Calculated properties

Hf3ZrTiN5 (Imm2), +6.75% shear strain between [010] and [100] / PET-OMAD-S (machine-learned potential) / energy relative to the unstrained structure 16.20 meV atom⁻¹ / shear stress component 6.729 GPa
B2CoFe (Pmn21), (010) in-plane biaxial strain of -0.5% / SevenNet-0 (machine-learned potential) / energy relative to the unstrained structure 0.423 meV atom⁻¹ / avg. in-plane stress (+ = tension) -1.734 GPa
potassium sulfide (Fm-3m) / LDA / volumetric mass density 1.962 g cm⁻³ / mean distance to the closest neighbouring atom 3.118 Å / lattice parameter along the a axis 7.200 Å / average of the 4 shortest interatomic distances from the K site 3.118 Å; vs measured: density 1.805 g/cm³ (287 K), a = 7.4 Å (cF12)
rutile iridium oxide, uniaxially strained by +1% along [001] / PBE / avg. transverse strain ε_T -0.342 %